| compound | system | functional | remark | activation barrier (from the adsorbed state) [eV] |
|---|---|---|---|---|
| bare TiN(100) slab | reaction MoCl5 → MoCl4* + Cl* at a full inhibitor layer of methanesulfonic acid (bound by MeSO3H → CH3SO3* + ½ H2; 5.6 per nm²), less one molecule per cell,, 1.78 nm² of surface per supercell | rev-vdW-DF2//r²SCAN+rVV10 | not checked against measurements; from a constrained structure, not a true saddle; the adsorbed precursor is ionized, so this holds only at about one per cell | 0.46 |